Computed values

Formula; Space group; System; Method; Remark; Result
wurtzite aluminium nitride; P6₃mc; complex formed by a N vacancy and a Ga-for-Al substitution, net charge +3 e; r2SCAN; -; "Bader charge of N (mean over 3 atoms 2.3 Å from the defect's centre) -2.12 e; Bader charge of Al (mean over 2 atoms 2.9 Å from the defect's centre) 2.34 e; Bader charge of Al (one atom 3.0 Å from the defect's centre) 2.42 e; Bader charge of Al (one atom 3.2 Å from the defect's centre) 2.39 e; Bader charge of N (mean over 2 atoms 3.3 Å from the defect's centre) -2.40 e; Bader charge of Al (mean over 2 atoms 3.6 Å from the defect's centre) 2.41 e"
LaAlO₃ glass; -; reaction Al-O + H2O → Al-OH + H-O of one molecule with one Al-O bond, for cleavage of one typical 1.75 Å bond between the Al under attack (bound to 4 O) and the departing O (bound to 2 Al and 2 La, at 85°, 121° and 126° to that bond); r2SCAN+rVV10; "a learned potential made the glass; other bonds change too"; "zero-point correction to the energy of the molecule beside the bond before it reacts (relative to the free gas and the empty glass) 0.11 eV; zero-point correction to the transition-state energy (relative to the free gas and the empty glass) 0.08 eV; zero-point correction to the reaction energy (from the free gas and the empty glass) 0.13 eV"
the reaction ZrBr4* + Si* → ZrBr3* + SiBr* on Si-terminated ZrSi2(021) (axes c < a < b); -; -; RPBE//rev-vdW-DF2; the saddle has no imaginary mode on a rigid slab; activation barrier from the separately adsorbed reactants 0.47 eV
Se-site As in free-standing 1T-SnSe₂ single layer; -; -; r2SCAN+rVV10; "one charge is never the lowest in HSE06 (negative U); such values missed their lab check"; "transition level above valence band (0/-1) 0.58 eV; transition level below conduction band (0/-1) 0.52 eV; transition level relative to the vacuum level (0/-1) -5.76 eV"
the aqueous oxidation of the Si-H bond of SiF3-H by H2SO5; -; 3 further explicit waters, etchant at 1 mol/L, its parts already together, multistep oxidation; ωB97M-V/SMD//B3LYP-D4; this method missed its lab check; "Gibbs energy barrier at 25 °C (largest rise from the reactants or any minimum reached first) 103.5 kJ/mol; log10 of the Eyring rate per bond in s⁻¹ (25 °C, 1 mol/L of preassociated etchant) -5.3"
non-crystalline In–Ga–Zn oxide with [In]:[Ga]:[Zn] = 5:1:6; -; "In atom (neighbours O at 2.08, 2.08, 2.09 and 2.41 Å; H at 1.71 Å; nearest metal Zn at 2.84 Å; 1.71 Å from the defect) at an O vacancy with one H 3.3 Å away (charge -1; as H on metal; the missing O was bonded to 2 In and 2 Zn; the metals nearest to the vacant site are In at 1.6 Å, Zn at 1.8 Å, Zn at 2.0 Å, Zn at 2.3 Å and Zn at 3.6 Å)"; HSE06 on r2SCAN geometries; "such values missed their lab check, which had only other elements; a learned potential made the glass; it may ionize in a larger cell; metals trap two of the electrons, and in HSE06 such forms are almost never as stable as charge +1; the sign means little, as η is near 1"; "quadrupole coupling C_Q of ¹¹⁵In -255 MHz; field-gradient asymmetry η 0.94"
near-interface O dangling bond (one Si back-bond) for SiO₂ on Si₀.₅Ge₀.₅(001) biaxially strained to the Si lattice constant; -; 5.3 Å into the amorphous SiO2 from interface 1, total charge 0, reaction: O-H + H′2 → O-H′ + HH′; r2SCAN; "one path at one site in one model; the same calculation in HSE06 missed its lab check"; energy of the transition state relative to the neutral passivated site alone and H2 in the gas 2.88 eV
bare β-Si3N4(0001); -; "surface Si atom (bonded to 3 N, and to F of the adsorbate; 0.2 Å below the adsorbate-free surface's top heavy atom) beside the adsorbed product of the step WF5* → WF4* + F* (earlier: WF6 dissociates at its bond to F), coverage 0.67 per nm²"; PBEsol ΔSCF on r2SCAN+rVV10 geometries; "its lab check passed, but had no case like this; the surface is metastable, as it has a lower form; the product may have lower forms"; "core-level Si 2p3/2 binding energy (from the vacuum level of the adsorbate-free surface, calibrated to one measured line) 106.57 eV; core-level Si 2p3/2 binding-energy shift (relative to the substrate's own line) -0.15 eV"
BN; F-43m; Fe on B's site, charge +1, atom: N with 3 B at 1.56 Å and 1 Fe at 1.74 Å, 1.7 Å from the defect; PBEsol ΔSCF on r2SCAN geometries; such values missed their lab check; core-level N 1s binding-energy shift (relative to the perfect crystal) 0.67 eV
amorphous In-Ga-Zn oxide (In:Ga:Zn = 3:2:1); -; O atom (bonded to 3 In at 2.08 to 2.16 Å), defect-free, quenched sample 3; LAK on r2SCAN geometries; "such values missed their lab check; a learned potential made the glass"; quadrupole coupling C_Q of ¹⁷O 4.60 MHz
(110) facet of MgF₂; -; ligand transfer F* + SOCl2 → Cl* + SOFCl, which hands Cl to a top Mg atom (originally bonded to 5 F), 1.58 nm² surface cell; RPBE//r2SCAN+rVV10; "not checked against measurements; the product has a lower form"; "reaction energy (from the separated reactants to the separated products) 1.30 eV; desorption energy of the gaseous product 0.34 eV"
amorphous Ga-Zn mixed oxide with a molar Ga-to-Zn ratio of 2:1; -; O atom (bonded to 2 Ga and 1 Zn at 1.82 to 1.88 Å), defect-free, melt-quenched sample 8; r2SCAN with semicore states; "such values missed their lab check; a learned potential made the glass"; quadrupole coupling C_Q of ¹⁷O 5.72 MHz